DFT results

Ba₂Pd₆GeTe [C2/m]
functional: DFT (r2SCAN)
5p orbital population per Ba atom (occupied states): 6.0
normalized first moment of the occupied Ba 5p projected density of states about EF: -13.72 eV
4d orbital population per Pd atom (occupied states): 9.5
normalized first moment of the occupied Pd 4d projected density of states about EF: -2.82 eV
4s orbital population per Ge atom (occupied states): 1.4
normalized first moment of the occupied Ge 4s projected density of states about EF: -9.42 eV

Ac2Pu2O7 [Fd-3m]
functional: DFT (r2SCAN)
magnetisation μ0M: 0.26 T